DFT results

* cubic ordered In$_{0.75}$Al$_{0.25}$As (space group P$\bar{4}$3m), $\mathrm{Sr_{Al}}$ center, ordered alloy, at the chemical-potential limit that minimizes the defect formation energy, μ_Sr = -2.61 eV and μ_Al = -1.1 eV referenced to the elements: r2SCAN+rVV10 with HSE06 band edges + a polaron self-interaction correction (remark: not converged with the cell's size; not checked against measurements) E$_{f}$(q = 0, E$_{F}$ = E$_{VBM}$) 2.31 eV
* rhombohedral BaTiO$_{3}$, $\mathrm{Rh_{Ti}}$ center, growth conditions chosen to minimise the dopant's formation energy, chemical potentials of -0.9 eV (Rh) and -8.59 eV (Ti) referenced to the elements: r2SCAN with HSE06 band edges (remark: a lower state may be missing; not checked against measurements) E$_{f}$(q = +3, E$_{F}$ = E$_{VBM}$) -1.89 eV
* rhombohedral YOF (space group R$\bar{3}$m), $\mathrm{Br_{F}}$ center, growth conditions chosen to minimise the dopant's formation energy, chemical potentials of -3.09 eV (Br) and -6.04 eV (F) referenced to the elements: r2SCAN with HSE06 band edges + a polaron self-interaction correction (remark: not checked against measurements) E$_{f}$(q = +1, E$_{F}$ = E$_{VBM}$) 1.89 eV
* orthorhombic Sb2Se3 (space group Pnma), interstitial P, in the growth that favours it most, with chemical potentials relative to the elements of 0 eV for P: r2SCAN+rVV10 with HSE06 band edges (remark: a lower state may be missing; not checked against measurements) E$_{f}$(q = +3, E$_{F}$ = E$_{VBM}$) -0.83 eV, E$_{f}$(q = +2, E$_{F}$ = E$_{VBM}$) 0.00 eV, E$_{f}$(q = +1, E$_{F}$ = E$_{VBM}$) 0.64 eV, E$_{f}$(q = 0, E$_{F}$ = E$_{VBM}$) 1.68 eV, E$_{f}$(q = -1, E$_{F}$ = E$_{VBM}$) 2.00 eV, formation energy with the Fermi level at midgap 1.28 eV
* cubic ordered AlSb$_{0.75}$As$_{0.25}$ (space group P$\bar{4}$3m), $\mathrm{Mn_{i}}$ center, alloy with ordered site occupancies, growth conditions best suited to forming the defect, μ_Mn − μ_Mn(elemental) = -0.45 eV: r2SCAN+rVV10 with HSE06 band edges (remark: a lower state may be missing; the defect may not keep this charge in a larger cell; an unsure finite-size correction; not checked against measurements) E$_{f}$(q = +3, E$_{F}$ = E$_{VBM}$) 1.13 eV
* monoclinic Bi1 Sb1 Te3 (space group P2/m), $\mathrm{Cu_{Bi}}$ center, ordered alloy, at the chemical-potential limit that minimizes the defect formation energy, μ_Cu = -0.14 eV and μ_Bi = -0.67 eV referenced to the elements: r2SCAN+rVV10 with HSE06 band edges (remark: an unsure finite-size correction; not checked against measurements) E$_{f}$(q = -2, E$_{F}$ = E$_{VBM}$) 0.79 eV, formation energy with the Fermi level at midgap 0.18 eV
* tetragonal O4 Si1 Zr1 (space group I4$_{1}$/amd), $\mathrm{Ni_{Si}}$ center, growth conditions chosen to minimise the dopant's formation energy, chemical potentials of -1.31 eV (Ni) and -7.11 eV (Si) referenced to the elements: r2SCAN with HSE06 band edges (remark: not checked against measurements) E$_{f}$(q = +1, E$_{F}$ = E$_{VBM}$) 1.81 eV, E$_{f}$(q = 0, E$_{F}$ = E$_{VBM}$) 2.85 eV, E$_{f}$(q = -1, E$_{F}$ = E$_{VBM}$) 4.65 eV, E$_{f}$(q = -2, E$_{F}$ = E$_{VBM}$) 8.34 eV, E$_{f}$(q = -3, E$_{F}$ = E$_{VBM}$) 14.38 eV, formation energy with the Fermi level at midgap 1.43 eV
* As1 In1, $\mathrm{Co_{i}}$ center, under the most favourable growth conditions for the dopant, Δμ_Co = 0 eV relative to the elemental phase: r2SCAN+rVV10 with HSE06 band edges (remark: a lower state may be missing; not checked against measurements) E$_{f}$(q = +2, E$_{F}$ = E$_{VBM}$) 1.20 eV, E$_{f}$(q = +1, E$_{F}$ = E$_{VBM}$) 1.26 eV, formation energy with the Fermi level at midgap 1.47 eV
* MgZnSe2 (space group P-4m2), interstitial B, an ordered alloy, in the growth that favours it most, with chemical potentials relative to the elements of 0 eV for B: r2SCAN+rVV10 with HSE06 band edges (remark: a lower state may be missing; not checked against measurements) E$_{f}$(q = +3, E$_{F}$ = E$_{VBM}$) 0.22 eV, E$_{f}$(q = +2, E$_{F}$ = E$_{VBM}$) 1.80 eV, E$_{f}$(q = +1, E$_{F}$ = E$_{VBM}$) 2.26 eV, E$_{f}$(q = 0, E$_{F}$ = E$_{VBM}$) 4.32 eV, E$_{f}$(q = -1, E$_{F}$ = E$_{VBM}$) 6.72 eV, E$_{f}$(q = -2, E$_{F}$ = E$_{VBM}$) 10.17 eV
* orthorhombic ordered Mg$_{0.5}$Zn$_{0.5}$O (space group Pmc2$_{1}$), $\mathrm{Ba_{Zn}}$ center, ordered alloy, at the chemical-potential limit that minimizes the defect formation energy, μ_Ba = -4.66 eV and μ_Zn = -2.18 eV referenced to the elements: r2SCAN with HSE06 band edges + a polaron self-interaction correction (remark: the host itself is unstable; the chemical potentials are unsure; not converged with the cell's size; not checked against measurements) E$_{f}$(q = +1, E$_{F}$ = E$_{VBM}$) 1.33 eV
* monoclinic ordered Sc$_{0.125}$Al$_{0.875}$N (space group Cm), $\mathrm{Pt_{Sc}}$ center, ordered alloy, at the chemical-potential limit that minimizes the defect formation energy, μ_Pt = -0.39 eV and μ_Sc = -3.33 eV referenced to the elements: r2SCAN with HSE06 band edges (remark: the host itself is unstable; the chemical potentials are unsure; not checked against measurements) E$_{f}$(q = +2, E$_{F}$ = E$_{VBM}$) 1.48 eV, E$_{f}$(q = +1, E$_{F}$ = E$_{VBM}$) 2.67 eV, E$_{f}$(q = 0, E$_{F}$ = E$_{VBM}$) 4.67 eV, E$_{f}$(q = -1, E$_{F}$ = E$_{VBM}$) 7.79 eV, E$_{f}$(q = -2, E$_{F}$ = E$_{VBM}$) 11.64 eV, formation energy with the Fermi level at midgap 4.67 eV
* Al2SbAs (space group P-4m2), Fe on Al's site, an ordered alloy, in the growth that favours it most, with chemical potentials relative to the elements of -0.1 eV for Fe and -0.48 eV for Al: r2SCAN+rVV10 with HSE06 band edges (remark: not checked against measurements) E$_{f}$(q = 0, E$_{F}$ = E$_{VBM}$) 1.47 eV, E$_{f}$(q = -1, E$_{F}$ = E$_{VBM}$) 2.34 eV, E$_{f}$(q = -2, E$_{F}$ = E$_{VBM}$) 4.26 eV, formation energy with the Fermi level at midgap 1.47 eV
* paraguanajuatite (Bi$_{2}$Se$_{3}$), $\mathrm{As_{i}}$ center, under the most favourable growth conditions for the dopant, Δμ_As = 0 eV relative to the elemental phase: r2SCAN+rVV10 with HSE06 band edges (remark: a lower state may be missing; not checked against measurements) E$_{f}$(q = +3, E$_{F}$ = E$_{VBM}$) 0.07 eV, E$_{f}$(q = +1, E$_{F}$ = E$_{VBM}$) 1.50 eV, E$_{f}$(q = -1, E$_{F}$ = E$_{VBM}$) 2.94 eV, E$_{f}$(q = -3, E$_{F}$ = E$_{VBM}$) 5.29 eV, formation energy with the Fermi level at midgap 1.28 eV
* HfZrO4 (space group P-1), interstitial Au, an ordered alloy, in the growth that favours it most, with chemical potentials relative to the elements of 0 eV for Au: r2SCAN with HSE06 band edges (remark: a lower state may be missing; not checked against measurements) E$_{f}$(q = +2, E$_{F}$ = E$_{VBM}$) 0.68 eV, E$_{f}$(q = +1, E$_{F}$ = E$_{VBM}$) 2.75 eV, E$_{f}$(q = 0, E$_{F}$ = E$_{VBM}$) 6.62 eV, E$_{f}$(q = -1, E$_{F}$ = E$_{VBM}$) 10.04 eV, formation energy with the Fermi level at midgap 5.44 eV
* cubic ordered Ga$_{0.75}$Al$_{0.25}$P (space group P$\bar{4}$3m), $\mathrm{Fe_{i}}$ center, alloy with ordered site occupancies, growth conditions best suited to forming the defect, μ_Fe − μ_Fe(elemental) = -0.09 eV: r2SCAN with HSE06 band edges (remark: a lower state may be missing; an unsure finite-size correction; not checked against measurements) E$_{f}$(q = +3, E$_{F}$ = E$_{VBM}$) 1.13 eV
* GaAl3P4 (space group P-43m), Zn on Ga's site, an ordered alloy, in the growth that favours it most, with chemical potentials relative to the elements of -0.2 eV for Zn and -0.65 eV for Ga: r2SCAN with HSE06 band edges (remark: not checked against measurements) E$_{f}$(q = -1, E$_{F}$ = E$_{VBM}$) 1.35 eV, formation energy with the Fermi level at midgap 0.20 eV
* ferroelectric LiTaO$_{3}$ (space group R3c), $\mathrm{Sr_{Ta}}$ center, growth conditions chosen to minimise the dopant's formation energy, chemical potentials of -6.01 eV (Sr) and -8.51 eV (Ta) referenced to the elements: r2SCAN with HSE06 band edges (remark: not converged with the cell's size; not checked against measurements) E$_{f}$(q = -3, E$_{F}$ = E$_{VBM}$) 11.57 eV, formation energy with the Fermi level at midgap 3.42 eV
* tetragonal ordered Ga$_{0.5}$Al$_{0.5}$Sb (space group P$\bar{4}$m2), vanadium atom occupying a gallium lattice site, ordered alloy, at the chemical-potential limit that minimizes the defect formation energy, μ_V = -0.36 eV and μ_Ga = -0.29 eV referenced to the elements: r2SCAN+rVV10 with HSE06 band edges (remark: the defect may not keep this charge in a larger cell; not checked against measurements) E$_{f}$(q = -2, E$_{F}$ = E$_{VBM}$) 3.94 eV
* MgAl$_{2}$O$_{4}$ spinel, $\mathrm{Ti_{Al}}$ center, growth conditions chosen to minimise the dopant's formation energy, chemical potentials of -0.98 eV (Ti) and -1.44 eV (Al) referenced to the elements: r2SCAN with HSE06 band edges (remark: not checked against measurements) E$_{f}$(q = +1, E$_{F}$ = E$_{VBM}$) -3.76 eV, E$_{f}$(q = 0, E$_{F}$ = E$_{VBM}$) 0.58 eV, E$_{f}$(q = -1, E$_{F}$ = E$_{VBM}$) 6.83 eV, E$_{f}$(q = -2, E$_{F}$ = E$_{VBM}$) 14.71 eV, formation energy with the Fermi level at midgap -0.16 eV
* YAG (Y3Al5O12) (space group Ia-3d), Nb on Al's site, on the 16a site with 6 O neighbours at a mean 1.92 Å, in the growth that favours it most, with chemical potentials relative to the elements of 0 eV for Nb and -1.76 eV for Al: r2SCAN with HSE06 band edges (remark: not checked against measurements) E$_{f}$(q = +2, E$_{F}$ = E$_{VBM}$) -6.86 eV, E$_{f}$(q = +1, E$_{F}$ = E$_{VBM}$) -2.92 eV, E$_{f}$(q = 0, E$_{F}$ = E$_{VBM}$) 1.93 eV, E$_{f}$(q = -1, E$_{F}$ = E$_{VBM}$) 7.60 eV, E$_{f}$(q = -2, E$_{F}$ = E$_{VBM}$) 13.78 eV, formation energy with the Fermi level at midgap -0.61 eV
* hexagonal CdS, $\mathrm{Br_{S}}$ center, growth conditions chosen to minimise the dopant's formation energy, chemical potentials of -1.57 eV (Br) and -1.57 eV (S) referenced to the elements: r2SCAN+rVV10 with HSE06 band edges + a hydrogenic model with r2SCAN's band mass (remark: not checked against measurements) E$_{f}$(q = 0, E$_{F}$ = E$_{VBM}$) 0.79 eV
* zinc blende ZnS (space group F$\bar{4}$3m), $\mathrm{Ar_{i}}$ center, under the most favourable growth conditions for the dopant, Δμ_Ar = 0 eV relative to the elemental phase: r2SCAN with HSE06 band edges (remark: a lower state may be missing; not checked against measurements) E$_{f}$(q = +2, E$_{F}$ = E$_{VBM}$) 2.58 eV, E$_{f}$(q = +1, E$_{F}$ = E$_{VBM}$) 3.98 eV, E$_{f}$(q = 0, E$_{F}$ = E$_{VBM}$) 4.86 eV, formation energy with the Fermi level at midgap 4.86 eV
* Al7BN8 (space group Cm), interstitial Si, an ordered alloy, in the growth that favours it most, with chemical potentials relative to the elements of 0 eV for Si: r2SCAN with HSE06 band edges (remark: a lower state may be missing; the guest may have taken a host atom's site; an unsure finite-size correction; not checked against measurements) E$_{f}$(q = +4, E$_{F}$ = E$_{VBM}$) -7.21 eV
* triclinic ordered GeSe$_{0.75}$S$_{0.25}$ (space group P$\bar{1}$), $\mathrm{P_{Se}}$ center, ordered alloy, 3-fold Ge-coordinated 2i site, mean neighbor distance 2.56 Å, growth limit where the defect forms most readily, μ − μ(element) = -0.09 eV for P and -0.48 eV for Se: r2SCAN+rVV10 with HSE06 band edges (remark: not checked against measurements) E$_{f}$(q = +1, E$_{F}$ = E$_{VBM}$) 1.22 eV, E$_{f}$(q = -1, E$_{F}$ = E$_{VBM}$) 1.15 eV, formation energy with the Fermi level at midgap 0.43 eV
* bixbyite In$_{2}$O$_{3}$ (space group Ia$\bar{3}$), $\mathrm{As_{O}}$ center, chemical potentials referenced to the elemental phases: HSE06 (remark: an unsure finite-size correction; not checked against measurements) E$_{f}$(q = +7, E$_{F}$ = E$_{VBM}$) -4.86 eV
* zinc-blende BP (space group F-43m), Ca on B's site, in the growth that favours it most, with chemical potentials relative to the elements of -1.84 eV for Ca and -0.26 eV for B: r2SCAN with HSE06 band edges (remark: not converged with the cell's size; not checked against measurements) E$_{f}$(q = +1, E$_{F}$ = E$_{VBM}$) 6.36 eV, E$_{f}$(q = 0, E$_{F}$ = E$_{VBM}$) 7.28 eV, E$_{f}$(q = -1, E$_{F}$ = E$_{VBM}$) 8.82 eV, formation energy with the Fermi level at midgap 7.28 eV
* ferroelectric orthorhombic HfO$_{2}$, $\mathrm{Fe_{i}}$ center, chemical potentials referenced to the elemental phases: HSE06 (remark: a lower state may be missing; an unsure finite-size correction; a hybrid suits this metal reservoir poorly; not checked against measurements) E$_{f}$(q = +5, E$_{F}$ = E$_{VBM}$) -6.10 eV
* rhombohedral Sb$_{2}$Te$_{3}$ (space group R$\bar{3}$m), $\mathrm{Bi_{Te}}$ center, Wyckoff 6c, CN = 3 (Sb), d$_{avg}$ = 3.00 Å, growth conditions minimizing the formation energy, with μ_Bi − μ_Bi(element) = -0.34 eV and μ_Te − μ_Te(element) = -0.22 eV: r2SCAN+rVV10 with HSE06 band edges (remark: an unsure finite-size correction; not checked against measurements) E$_{f}$(q = -1, E$_{F}$ = E$_{VBM}$) 0.55 eV, formation energy with the Fermi level at midgap 0.33 eV
* InAl3As4 (space group P-43m), vanadium (V, which isn't a vacancy) on In's site, an ordered alloy, in the growth that favours it most, with chemical potentials relative to the elements of -1.33 eV for V and -0.78 eV for In: r2SCAN with HSE06 band edges (remark: not checked against measurements) E$_{f}$(q = 0, E$_{F}$ = E$_{VBM}$) 1.25 eV, E$_{f}$(q = -1, E$_{F}$ = E$_{VBM}$) 2.95 eV, E$_{f}$(q = -2, E$_{F}$ = E$_{VBM}$) 5.58 eV, formation energy with the Fermi level at midgap 1.25 eV